Calculated properties

Q: What does rVV10 give for a 2D form of ScIBr (P2₁/m) (1L) (remark: doubtful: the cells may differ in a second way, such as a distortion that only some of them made, so their differences needn't come from the stated change)?
A: The DOS within ~0.2 eV of EF is 0.801 states/eV per atom.